Simulation summary

Crystal, Symmetry, System, Functional, Remark, Surface energy [J/m2]
GaCuZr, P6̄m2, "(112̄0)-oriented surface, film thickness 10.4 Å", DFT (LDA), doubtful: it includes the strain energy of another functional's geometry, 2.35